Computed values

Calculations on the gas-phase reaction [GaCl2(OH)]2 → 2 GaCl2(OH) with ωB97M-V//PBE0-D3(BJ) (remark: not checked against measurements) yield a ΔH_diss(298 K) of 199.9 kJ/mol, a Gibbs free energy change of the reaction at 298 K and 1 bar of 139 kJ/mol, a Gibbs free energy change of the reaction at 500 K and 1 bar of 96 kJ/mol and a Gibbs free energy change of the reaction at 700 K and 1 bar of 53 kJ/mol.
Calculations on the gas-phase reaction [BMe2(NEt2)]2 → 2 BMe2(NEt2) with ωB97M(2)//PBE0-D3(BJ) (remark: not checked against measurements) yield a ΔH_diss(298 K) of 22.1 kJ/mol.
Calculations on the gas-phase reaction [Cu(NEt2)]2 → 2 Cu(NEt2) with ωB97M(2)//PBE0-D3(BJ) (remark: not checked against measurements) yield a ΔH_diss(298 K) of 270.6 kJ/mol.
Calculations on the gas-phase reaction [AlH2Cl]2 → 2 AlH2Cl with CCSD(T)//PBE0-D3(BJ) (remark: not checked against measurements) yield a ΔH_diss(298 K) of 125.1 kJ/mol.